DFT results

AuBiS2 in P-6m2 by DFT (PBEsol) (remark: doubtful) => average of the 2 shortest interatomic distances from the Au site 2.275 Å
In3Au5O4 in Cm by rev-vdW-DF2 => average of the 2 shortest interatomic distances from the Au site 2.057 Å
LiAu7O4 in C2/m by DFT (PBEsol) => average of the 2 shortest interatomic distances from the Au site 2.028 Å
AgAuB4C4 in P2/m by DFT (PBE) => average of the 2 shortest interatomic distances from the Au site 2.194 Å